## GaLa3O6 (Cmc21)
r2SCAN, with faces that a learned potential relaxed and DFT didn't results
E_form of a 5 nm particle from MLFF-relaxed slabs not re-relaxed in DFT: -3.190 eV/atom

## Cd7GeMg8S8Se8 (Cm)
HSEsol results
formation energy per atom: -1.06 eV/atom

## Ba3O6Se (R-3)
r2SCAN results
bulk elastic modulus: 106 GPa

## AsCdInS (R3m)
r2SCAN results
volume per atom: 27.0 Å^3/atom

## D023 Al3Hf
r2SCAN, from the Fermi surface results
mean plasma energy ħω_p: 4.66 eV

## Cu2ScTe3 (C2/m)
r2SCAN+rVV10 results
bulk elastic modulus: 44 GPa

## Ca4As2S (Fd-3m)
HSE06 results
computed band-gap energy: 1.48 eV

## Cd3MgSe4 (P-43m)
HSE06 results
computed band-gap energy: 1.98 eV

## Au2OsSc8 (C2/m), temperature: 300, doping: 20
r2SCAN with spin-orbit coupling results
electron m*_cond at n = 10²⁰ cm⁻³ and 300 K: 0.59 mₑ
p-type conductivity mass at 300 K and a doping level of 10²⁰ cm⁻³: 0.44 mₑ

## MnO32S7Te8 (P1)
r2SCAN results
shear modulus: 18 GPa
Young's modulus: 43 GPa

## ScSe2Y (R-3m)
r2SCAN+rVV10 results
formation energy per atom: -1.93 eV/atom

## LN-type O3TiZn
TASK results
computed band-gap energy: 3.61 eV
observed: O3TiZn (R-3): band gap = 3.06 eV